Computed values

We ran LDA on r2SCAN+rVV10 geometries on a freestanding (101)-oriented tetragonal HfO₂ (P42/nmc) thin film with a thickness of 2 cation layers (Miller indices referred to a 3.6 × 3.6 × 5.2 Å cell, 4 H₂O adsorbed per 45 Å² surface cell on each side) (remark: not checked against measurements) and found that its E(parent bulk) − E(monoclinic P21/c bulk) is 114.6 meV per cation.
When a free-standing (110) film of 4 cation layers cut from tetragonal (P42/nmc) Hf0.5Zr0.5O2 (indexed on a 3.6 × 3.6 × 5.2 Å cell, Hf and Zr in alternate planes, in-plane lattice relaxed, with areas as cut, bare, held to its symmetry) is calculated with r2SCAN on r2SCAN+rVV10 geometries (remark: not checked against measurements), the E(parent bulk) − E(monoclinic P21/c bulk) is 114.1 meV per cation.
When an unsupported (111) nanosheet comprising 5 cationic layers of orthorhombic Pca21-ZrO₂ (polar c axis, F⁻ adsorption on the positive face and F-for-O substitution on the negative face, 2 of each per 46 Å² surface cell) is calculated with LDA on r2SCAN+rVV10 geometries (remark: not checked against measurements), the E(parent bulk) − E(monoclinic P21/c bulk) is 40.1 meV per cation and the vacuum level difference between the polar faces (positive minus negative) is 0.01 eV.